Calculated properties

Formula; Symmetry; Case; Functional; Remark; Result; lab value
NaTl2CoCl6 (sodium thallium cobalt chloride); Fm-3m, cubic; -; r²SCAN+rVV10; -; calculated band gap 1.54 eV; -
SmCo2Ge2 (samarium cobalt germanide); I4/mmm, tetragonal; -; r2SCAN; 4f moments left out; net magnetization 0.00 μB/atom; -
NV⁻ in (+2, +2, +2)%-strained diamond with a back-site Si impurity and ¹³C and ²⁹Si isotope fractions of 0.8% and 7% respectively; -; -; VASP (PBE) and PyCCE; -; "isotropic hyperfine coupling of ¹³C at C1 87.1 MHz; nuclear spin memories per defect 0.294; T_2,Ramsey 3.13 µs"; -
Ba-Pt-Zn compound BaPtZn; P4/nmm, tetragonal; (001) face; r2SCAN; -; vacuum work function 1.96 eV; -
Li6TlSbO6; R-3m, rhombohedral; -; r2SCAN; -; volume per atom 10.2 Å3/atom; -
ZnPtV2O8 (zinc platinum vanadium oxide); C2/m, monoclinic; nitrogen substituting for oxygen; the study of a defect (r²SCAN, against HSE06's band edges); -; "defect formation energy E_f (E_F at midgap, most favorable chemical potentials) 4.47 eV; peak position of the acceptor luminescence band 1.22 eV; classical carrier capture barrier ΔE_b 0.75 eV"; -
CuScO2, doped with 10^20.5 cm⁻³ Mg, grown at 1100 °C with anion share 1 and copper share 1; -; -; HSE06 with PBEsol spin-orbit and vibrational shifts; -; acceptor level E_A 0.256 eV; -
BaThSc2Si2 (barium thorium scandium silicide); P4/nmm, tetragonal; -; r2SCAN; -; "crystal density 5.30 g/cm3; E_coh 4.79 eV atom⁻¹; density of states at the Fermi level 0.501 per eV per atom"; -
Au on Pd(100), at 400 K and 0.1 ML/s; -; -; PBE barriers and bonds in kinetic Monte Carlo; -; "base-10 logarithm of the areal density of islands in cm⁻² 12.03; proportion of seed left uncovered after 1 monolayers 0.936 %"; -
C15 GdNi2; -; -; r2SCAN; -; "maximum local magnetic moment 7.13 μB; magnetisation μ_0M 1.80 T; modulus of the electron spin polarization P(E_F) 19 %; E(lowest non-FM order) − E(FM) 8 meV per magnetic atom"; saturation magnetisation 1.696 T (MgCu2 type, 0 K)
BaLaCuO4 (barium lanthanum copper oxide); P4/nmm, tetragonal; -; r2SCAN; -; "crystal density 6.46 g/cm3; formation energy with respect to competing phases 48 meV atom⁻¹; E_coh 5.44 eV atom⁻¹; density of states at the Fermi level 0.08 per eV per atom"; -
InTiSBr5; P2/m, monoclinic; -; DD-r²SCANH with spin-orbit coupling; -; calculated band gap 3.29 eV; -
alpha-Zn2V2O7; -; neutral oxygen vacancy, O-rich chemical potentials; r2SCAN; -; E_form 4.05 eV; -
Rh3Au/Os(0001) (ε = −2%, T = 110 °C, p = 10000 Pa); -; -; RPBE; -; "lowest swap energy with the first subsurface layer 0.88 eV; O + H barrier height 1.29 eV"; -
InAs: InAs with 4 As added, in charge state +1, structure 7b50f1; -; -; our DFT code (PBEsol); -; energy change from the start 2.42 eV; -
Ba-Sc-Sn compound BaScSn; I4/mmm, tetragonal; -; PBE; -; calculated band gap 0.00 eV; -
GdO(OH); P2_1/m, monoclinic; -; r2SCAN; -; "crystal density 6.81 g/cm3; formation energy with respect to competing phases -27 meV atom⁻¹; E_coh 5.79 eV atom⁻¹"; -
1:1:1 As/OH/Sb-terminated Si(111) surface (ε = +1.4%); -; -; PBEsol; -; grafting energy E_graft -0.561 eV per site; -
TiN on 2.9 nm HfO2 and 0.4 nm SiO2, cap plane with 1 Al and 1 Y, contact plane with 1 Pd and 1 Ru; -; -; PBEsol interface line-up with HSE06 oxide band edges; -; effective work function (EWF) 4.56 eV; -
Al Σ5(210) boundary decorated with two Ni atoms; -; -; VASP (PBEsol); -; "grain boundary energy -0.248 J/m2; E_seg -0.959 eV per solute; grain boundary expansion 0.677 Å"; -
SrBeSi (strontium beryllium silicide); Imma, orthorhombic; -; r2SCAN; -; volume per atom 21.9 Å3/atom; -
Ga2O3 grown in a hydrogen ambient (10^0 bar, 750 °C, anion share 1) with Mg at a doping level of 10^16 cm⁻³; -; -; our DFT code (r²SCAN); hydrogen from H2 or its compound with the anion, whichever gives it the lower chemical potential; acceptor level E_A 0.385 eV; -
Ni-Cu-Zn compound Ni2Cu5Zn4; C2/m, monoclinic; -; r2SCAN; -; "crystal density 8.87 g/cm3; formation energy with respect to competing phases 25 meV atom⁻¹; E_coh 3.27 eV atom⁻¹; density of states at the Fermi level 0.29 per eV per atom"; -
LaPdGe3; I4mm; interstitial H; r2SCAN; -; "interstitial hydrogen binding energy -0.80 eV; lattice volume expansion due to a single hydrogen interstitial 5.0 Å³; change in total magnetic moment of the cell on adding one H atom 0.00 μB"; -
CAN-SiO2 (365 K, 1.5 bar); -; xenon as the only adsorbate; our DFT code (PBE-D4); -; "isosteric heat of adsorption (Q_st) 38.8 kJ/mol; barrier to diffusion through the crystal 0.111 RT; log10 of the Henry adsorption constant in mmol/(g bar) 1.67"; -
Cs2NaInF6 (cesium sodium indium fluoride); Fm-3m, cubic; -; r2SCAN; -; net magnetization 0.00 μB/atom; -
CuI co-doped with 10^16 cm⁻³ S and 10^20.5 cm⁻³ Ag and grown at 350 °C with an anion share of 0.69; -; -; VASP (PBEsol with hybrid band edges); -; "log₁₀(p/cm⁻³) 19.07; acceptor level E_A 0.327 eV; log₁₀ of the charge carried by compensating defects in e per cm³ 18.34; log10 dopant solubility [cm^-3] 18.21; chemical-potential supersaturation -0.116 eV"; -
AcMgSi; P63/mmc; -; r2SCAN; -; net magnetization 0.24 μB/atom; -
InOBr; Pmmn, orthorhombic; -; r2SCAN; -; "highest hole effective mass in any crystal direction 5.12 m₀; splitting between the top two valence bands at the VBM 0.15 eV; smallest vertical gap to the next band up among states near the conduction band edge 2.44 eV; smallest energy separation to the next band among states near the valence band maximum 0.00 eV"; -
CsLiO (cesium lithium oxide); R-3m, rhombohedral; -; HSE06+D3; -; net magnetization 0.00 μB/atom; -
hydrogen in tungsten with a vacancy concentration of 10 ppm at 480 °C; -; -; PBE; -; "E_m 0.159 eV; binding energy of the trap 1.29 eV"; -
TbCuS2; P21/c; -; r2SCAN; -; E_f -1.62 eV atom⁻¹; -